Within r2SCAN+rVV10, one Ir atom on substrate-free graphene with a hexagonal six-atom vacancy whose 6 undercoordinated edge atoms are exchanged for N (in its adsorbed configuration) is found to have a QB(Ir) of 0.69 e and a shortest iridium–nitrogen distance of 1.95 Å. gaseous MoBr(CO)2⁺ (cation of: bromodicarbonylmolybdenum) was studied in ωB97M-V//ωB97X-D3(BJ) (remark: a ground state's spin is unsure), where its GS spin multiplicity equals 3. Al replacing In in bixbyite In2O3 [#206] (charge +1, spin 1/2, on the In site with 6 O at a mean 2.19 Å, about C2 symmetry, nucleus: In with 6 O at 2.12 to 2.24 Å, 5.1 Å from the atom with the most spin, mean of 2 alike) was studied in HSE06 (remark: the isotropic part lacks core polarization), where its A_iso(¹¹⁵In) equals -8.37 MHz and its ¹¹⁵In anisotropic HF coupling A_aniso (A∥ = A_iso + 2A_aniso) equals 0.37 MHz. Within RPBE//rev-vdW-DF2, breakdown of CCHCHCCCH2CH2CO already adsorbed on ruthenium (0001) into CCH2CH2CO* and CCHCHC* is found to have an ETS − EIS, with the adsorbed reactant as initial state of 0.56 eV.